DFT results

We ran LDA on scandium-doped wurtzite AlN, 16.7% of cation sites, column-ordered along the c direction (fully relaxed Al40Sc8N48 supercell, single-domain) and found that its d33 is 11.8 pm/V, its d31 is -4.5 pm/V, its d15 is -3.0 pm/V and its effective piezoelectric coefficient d33,f of a clamped film along c is 7.71 pm/V. When lithium- and phosphorus-codoped wurtzite AlN, with 12.5% and 12.5% of cation sites occupied, respectively (unstressed single-domain crystal, disorder represented by a single Al36Li6P6N48 quasirandom cell) is calculated with HSE06 (remark: the same calculation in r2SCAN+rVV10 missed its lab check), the d33 is 8.2 pm/V, the d31 is -3.2 pm/V, the d15 is -3.4 pm/V and the effective piezoelectric coefficient d33,f of a clamped film along c is 5.73 pm/V. When calcium- and silicon-codoped wurtzite Al0.67Sc0.33N, with 2.08% and 2.08% of cation sites occupied, respectively (unstressed single-domain crystal, disorder represented by a single Al30Sc16SiCaN48 quasirandom cell) is calculated with HSE06 (remark: the same calculation in r2SCAN+rVV10 missed its lab check), the d33 is 22.7 pm/V, the d31 is -8.1 pm/V, the d15 is -2.5 pm/V and the effective piezoelectric coefficient d33,f of a clamped film along c is 12.22 pm/V. When zinc- and silicon-codoped wurtzite AlN, with 4.17% and 4.17% of cation sites occupied, respectively (unstressed single-domain crystal, disorder represented by a single Al44Zn2Si2N48 quasirandom cell) is calculated with LDA (remark: the same calculation in r2SCAN+rVV10 missed its lab check), the d33 is 5.7 pm/V, the d31 is -2.4 pm/V, the d15 is -3.2 pm/V and the effective piezoelectric coefficient d33,f of a clamped film along c is 4.23 pm/V. When magnesium- and titanium-codoped wurtzite GaN, with 16.7% and 16.7% of cation sites occupied, respectively (unstressed single-domain crystal, disorder represented by a single Ga32Mg8Ti8N48 quasirandom cell) is calculated with r²SCAN (remark: the same calculation in r2SCAN+rVV10 missed its lab check), the d33 is 5.4 pm/V, the d31 is -2.3 pm/V, the d15 is -2.6 pm/V and the effective piezoelectric coefficient d33,f of a clamped film along c is 3.71 pm/V. We ran r2SCAN+rVV10 on Gd-doped wurtzite Al0.75Sc0.25N with Gd on 4.17% of cation sites (unstressed single-domain crystal, disorder represented by a single Al34Sc12Gd2N48 quasirandom cell) (remark: this method missed its lab check) and found that its d33 is 14.9 pm/V, its d31 is -5.7 pm/V, its d15 is -3.1 pm/V and its effective piezoelectric coefficient d33,f of a clamped film along c is 8.95 pm/V. We ran PBEsol on polar o-HfO2 with 12.5% of the cations replaced by Dy and 3.12% of the O sites left vacant as compensation (cell and ions relaxed to zero stress, single Hf28Dy4O62 SQS cell, single-domain state, 1 along the long axis, 3 along P measured from the fluorite phase) (remark: not checked against measurements) and found that its d33 is -1.1 pm/V, its d31 is 3.1 pm/V, its d32 is -3.5 pm/V, its d15 is 5.6 pm/V, its d24 is 9.5 pm/V and its effective piezoelectric coefficient d33,f of a clamped film along c is -1.41 pm/V. When wurtzite AlN with P on 8.33% of the anion sites (stress-free, Al48P4N44 cell, single domain) is calculated with LDA (remark: the same calculation in r2SCAN+rVV10 missed its lab check), the d33 is 6.1 pm/V, the d31 is -2.4 pm/V, the d15 is -3.2 pm/V and the effective piezoelectric coefficient d33,f of a clamped film along c is 4.76 pm/V. When cation–anion codoped Pca2₁ HfO2 (Ta on 3.12% of cation sites, N on 1.56% of anion sites) (cell and ions relaxed to zero stress, single Hf31TaO63N SQS cell, single-domain state, 1 along the long axis, 3 along P measured from the fluorite phase) is calculated with LDA (remark: not checked against measurements), the d33 is -2.3 pm/V, the d31 is -1.7 pm/V, the d32 is -1.8 pm/V, the d15 is -1.9 pm/V, the d24 is 7.6 pm/V and the effective piezoelectric coefficient d33,f of a clamped film along c is -3.46 pm/V. When yttrium-doped wurtzite AlN, 8.33% of cation sites, column-ordered along the c direction (fully relaxed Al44Y4N48 supercell, single-domain) is calculated with PBEsol (remark: the same calculation in r2SCAN+rVV10 missed its lab check), the d33 is 7.0 pm/V, the d31 is -3.0 pm/V, the d15 is -4.0 pm/V and the effective piezoelectric coefficient d33,f of a clamped film along c is 5.03 pm/V. We ran HSE06 on Fe-doped wurtzite AlN with Fe on 4.17% of cation sites (unstressed single-domain crystal, disorder represented by a single Al46Fe2N48 quasirandom cell) (remark: the same calculation in r2SCAN+rVV10 missed its lab check) and found that its d33 is 5.3 pm/V, its d31 is -2.2 pm/V, its d15 is -2.6 pm/V and its effective piezoelectric coefficient d33,f of a clamped film along c is 4.00 pm/V. We ran LDA on zinc- and tantalum-codoped wurtzite GaN, with 8.33% and 4.17% of cation sites occupied, respectively (unstressed single-domain crystal, disorder represented by a single Ga42Zn4Ta2N48 quasirandom cell) (remark: the same calculation in r2SCAN+rVV10 missed its lab check) and found that its d33 is 3.3 pm/V, its d31 is -1.7 pm/V, its d15 is -3.4 pm/V and its effective piezoelectric coefficient d33,f of a clamped film along c is 2.39 pm/V. When wurtzite AlN with La on 8.33% of the cation sites, with the dopants confined to every second basal plane (stress-free, Al44La4N48 cell, single domain) is calculated with PBEsol (remark: the same calculation in r2SCAN+rVV10 missed its lab check), the d33 is 5.8 pm/V, the d31 is -2.7 pm/V, the d15 is -6.0 pm/V and the effective piezoelectric coefficient d33,f of a clamped film along c is 4.13 pm/V. We ran r2SCAN+rVV10 on scandium-doped wurtzite GaN, 50% of cation sites, column-ordered along the c direction (fully relaxed Ga24Sc24N48 supercell, single-domain) (remark: this method missed its lab check) and found that its d33 is 28.6 pm/V, its d31 is -10.4 pm/V, its d15 is -2.6 pm/V and its effective piezoelectric coefficient d33,f of a clamped film along c is 13.31 pm/V. We ran LDA on wurtzite ZnO with Be on 33.3% of the cation sites (stress-free, one quasi-random Zn32Be16O48 cell, single domain) (remark: the same calculation in r2SCAN+rVV10 missed its lab check) and found that its d33 is 6.8 pm/V, its d31 is -3.6 pm/V, its d15 is -7.2 pm/V and its effective piezoelectric coefficient d33,f of a clamped film along c is 3.71 pm/V. We ran r²SCAN on wurtzite Al0.67Sc0.33N with B on 16.7% of the cation sites (stress-free, one quasi-random Al24Sc16B8N48 cell, single domain) (remark: the same calculation in r2SCAN+rVV10 missed its lab check) and found that its d33 is 19.4 pm/V, its d31 is -6.7 pm/V, its d15 is -1.6 pm/V and its effective piezoelectric coefficient d33,f of a clamped film along c is 11.47 pm/V. When polar orthorhombic (Pca2_1) HfO2, La on 6.25% of cation sites, Ce on 3.12% of cation sites, compensating O vacancies on 1.56% of O sites (cell and ions relaxed to zero stress, single Hf29La2CeO63 SQS cell, single-domain state, 1 along the long axis, 3 along P measured from the fluorite phase) is calculated with HSE06 (remark: not checked against measurements), the d33 is -2.2 pm/V, the d31 is -4.2 pm/V, the d32 is -1.5 pm/V, the d15 is -4.8 pm/V, the d24 is 5.6 pm/V and the effective piezoelectric coefficient d33,f of a clamped film along c is -3.76 pm/V. When polar orthorhombic (Pca21) HfO2 with Y on 6.25% of the cation sites, Sc on 6.25% of the cation sites and compensating vacancies on 3.12% of the O sites (stress-free, one quasi-random Hf28Y2Sc2O62 cell, single domain, axis 1 the long one and 3 along the polarization as counted from fluorite) is calculated with HSE06 (remark: not checked against measurements), the d33 is -1.2 pm/V, the d31 is -2.2 pm/V, the d32 is -1.8 pm/V, the d15 is -1.5 pm/V, the d24 is 6.2 pm/V and the effective piezoelectric coefficient d33,f of a clamped film along c is -2.33 pm/V. When wurtzite BeO with Mg on 4.17% of the cation sites (stress-free, one quasi-random Be46Mg2O48 cell, single domain) is calculated with r2SCAN+rVV10 (remark: not checked against measurements), the d33 is 1.3 pm/V, the d31 is -0.7 pm/V, the d15 is -0.6 pm/V and the effective piezoelectric coefficient d33,f of a clamped film along c is 1.03 pm/V. We ran HSE06 on wurtzite AlN with Be on 16.7% of the cation sites and Sn on 16.7% of the cation sites (stress-free, one quasi-random Al32Be8Sn8N48 cell, single domain) (remark: the same calculation in r2SCAN+rVV10 missed its lab check) and found that its d33 is 5.5 pm/V, its d31 is -2.3 pm/V, its d15 is -2.6 pm/V and its effective piezoelectric coefficient d33,f of a clamped film along c is 4.10 pm/V. When wurtzite Al0.75Sc0.25N with Si on 4.17% of the cation sites and C on 4.17% of the anion sites (stress-free, one quasi-random Al34Sc12Si2C2N46 cell, single domain) is calculated with HSE06 (remark: the same calculation in r2SCAN+rVV10 missed its lab check), the d33 is 16.6 pm/V, the d31 is -5.9 pm/V, the d15 is -2.2 pm/V and the effective piezoelectric coefficient d33,f of a clamped film along c is 10.15 pm/V. We ran LDA on polar orthorhombic (Pca2_1) Hf0.5Zr0.5O2, La on 6.25% of cation sites, Sc on 6.25% of cation sites, compensating O vacancies on 3.12% of O sites (cell and ions relaxed to zero stress, single Hf14Zr14La2Sc2O62 SQS cell, single-domain state, 1 along the long axis, 3 along P measured from the fluorite phase) (remark: not checked against measurements; the polar phase is strongly distorted) and found that its d33 is -0.8 pm/V, its d31 is 4.4 pm/V, its d32 is -2.6 pm/V, its d15 is 6.3 pm/V, its d24 is 13.5 pm/V and its effective piezoelectric coefficient d33,f of a clamped film along c is -0.41 pm/V. When polar orthorhombic (Pca21) ZrO2 with Se on 6.25% of the anion sites (zero stress, Zr32O60Se4 supercell, single domain, axis 1 ∥ long axis, axis 3 ∥ P (fluorite reference)) is calculated with LDA (remark: not checked against measurements), the d33 is -7.7 pm/V, the d31 is 0.2 pm/V, the d32 is -0.6 pm/V, the d15 is -1.3 pm/V, the d24 is 5.5 pm/V and the effective piezoelectric coefficient d33,f of a clamped film along c is -7.91 pm/V. When wurtzite AlN with substitutional Si (4.17% of cations) and substitutional C (4.17% of anions) (unstressed single-domain crystal, disorder represented by a single Al46Si2C2N46 quasirandom cell) is calculated with HSE06 (remark: the same calculation in r2SCAN+rVV10 missed its lab check), the d33 is 5.3 pm/V, the d31 is -2.1 pm/V, the d15 is -2.5 pm/V and the effective piezoelectric coefficient d33,f of a clamped film along c is 4.05 pm/V. We ran r2SCAN+rVV10 on wurtzite AlN with Be on 4.17% of the cation sites and Ge on 4.17% of the cation sites (stress-free, one quasi-random Al44Be2Ge2N48 cell, single domain) (remark: this method missed its lab check) and found that its d33 is 4.8 pm/V, its d31 is -2.0 pm/V, its d15 is -2.4 pm/V and its effective piezoelectric coefficient d33,f of a clamped film along c is 3.75 pm/V. We ran PBEsol on polar orthorhombic (Pca2_1) ZrO2, Gd on 6.25% of cation sites, Sc on 6.25% of cation sites, compensating O vacancies on 3.12% of O sites (cell and ions relaxed to zero stress, single Zr28Gd2Sc2O62 SQS cell, single-domain state, 1 along the long axis, 3 along P measured from the fluorite phase) (remark: not checked against measurements; a more distorted form of the stress-free polar phase is lower) and found that its d33 is -2.0 pm/V, its d31 is 1.0 pm/V, its d32 is -3.9 pm/V, its d15 is -0.2 pm/V, its d24 is 11.7 pm/V and its effective piezoelectric coefficient d33,f of a clamped film along c is -3.05 pm/V. When strontium- and hafnium-codoped wurtzite AlN, with 25% and 25% of cation sites occupied, respectively (unstressed single-domain crystal, disorder represented by a single Al24Sr12Hf12N48 quasirandom cell) is calculated with r²SCAN (remark: the same calculation in r2SCAN+rVV10 missed its lab check), the d33 is 18.7 pm/V, the d31 is -7.0 pm/V, the d15 is -4.6 pm/V and the effective piezoelectric coefficient d33,f of a clamped film along c is 10.21 pm/V. When wurtzite Al0.83Sc0.17N with Lu on 2.08% of the cation sites (stress-free, one quasi-random Al39Sc8LuN48 cell, single domain) is calculated with r2SCAN+rVV10 (remark: this method missed its lab check), the d33 is 10.7 pm/V, the d31 is -4.2 pm/V, the d15 is -2.9 pm/V and the effective piezoelectric coefficient d33,f of a clamped film along c is 6.96 pm/V. When wurtzite GaN with Dy on 25% of the cation sites (stress-free, one quasi-random Ga36Dy12N48 cell, single domain) is calculated with r2SCAN+rVV10 (remark: this method missed its lab check), the d33 is 10.2 pm/V, the d31 is -4.6 pm/V, the d15 is -4.9 pm/V and the effective piezoelectric coefficient d33,f of a clamped film along c is 5.98 pm/V. When beryllium- and titanium-codoped wurtzite GaN, with 8.33% and 8.33% of cation sites occupied, respectively (unstressed single-domain crystal, disorder represented by a single Ga40Be4Ti4N48 quasirandom cell) is calculated with r2SCAN+rVV10 (remark: this method missed its lab check), the d33 is 2.9 pm/V, the d31 is -1.4 pm/V, the d15 is -2.4 pm/V and the effective piezoelectric coefficient d33,f of a clamped film along c is 2.12 pm/V. We ran r²SCAN on sodium- and gallium-codoped wurtzite ZnO, with 16.7% and 16.7% of cation sites occupied, respectively (unstressed single-domain crystal, disorder represented by a single Zn32Na8Ga8O48 quasirandom cell) (remark: the same calculation in r2SCAN+rVV10 missed its lab check) and found that its d33 is 13.6 pm/V, its d31 is -6.4 pm/V, its d15 is -12.2 pm/V and its effective piezoelectric coefficient d33,f of a clamped film along c is 6.86 pm/V. When lithium- and titanium-codoped wurtzite GaN, with 4.17% and 8.33% of cation sites occupied, respectively (unstressed single-domain crystal, disorder represented by a single Ga42Ti4Li2N48 quasirandom cell) is calculated with HSE06 (remark: the same calculation in r2SCAN+rVV10 missed its lab check), the d33 is 3.1 pm/V, the d31 is -1.5 pm/V, the d15 is -2.6 pm/V and the effective piezoelectric coefficient d33,f of a clamped film along c is 2.24 pm/V.